DFT results

## trigonal Cr2InCl6(11-20) (space group P-31m, #162), 6.2 Å film
PBEsol results
ionization potential: 5.42 eV

## tetragonal MgSeO4(100) (space group I-4, #82), 8.1 Å film
N12-SX results
ionization potential: 10.15 eV

## monoclinic In2Te3 (space group C2/m, #12), sheet, 2 layers
HISS results
ionization potential: 5.50 eV

## orthorhombic SrO3(010) (space group Aea2, #41), 12.9 Å film
optB88-vdW results
ionization potential: 4.57 eV

## FrGaS2 (space group C2/c), (001) surface, 8.2 Å film
HSE06 results
ionization potential: 5.87 eV

## orthorhombic Ca2BN2F(001) (space group Pnma, #62), 5.0 Å film
r2SCAN+D4 results
ionization potential: 3.49 eV

## monoclinic Hf3Zr2SSe9 (space group Cm, #8), sheet, 1 layer
HSE12 results
ionization potential: 6.33 eV

## monoclinic In4GaP2As3(100) (space group C2, #5), 9.3 Å film
PBEsol results
ionization potential: 4.55 eV

## monoclinic ordered HfS1.75Se0.25 (space group Cm, #8), sheet, 1 layer
MS0 results
ionization potential: 6.48 eV

## rhombohedral Bi2Te3 (space group R3m, #160), sheet, 2 layers
LDA results
remark: doubtful
ionization potential: 5.17 eV
lab value: Bi2Te3 (R-3m): ionisation energy = 5.3 eV (photoemission threshold)

## monoclinic Bi4Sb2Se4Te5 (space group Cm, #8), sheet, 1 layer
r2SCAN+D3(BJ) results
remark: doubtful
ionization potential: 5.43 eV

## orthorhombic In2BPAs2(100) (space group Imm2, #44), 7.6 Å film
r2SCAN results
ionization potential: 4.53 eV

## monoclinic SrCuBiSe3(010) (space group P21/m, #11), 4.1 Å film
r2SCAN results
ionization potential: 4.71 eV

## tetragonal SrBe2N2(100) (space group I4/mcm, #140), 11.2 Å film
revTPSS results
ionization potential: 4.76 eV

## HfGeO4 (space group P4/nbm), (100) surface, 12.7 Å film
TASK results
ionization potential: 7.82 eV

## monoclinic InTaO4(001) (space group C2/m, #12), 19.9 Å film
r2SCAN results
ionization potential: 8.48 eV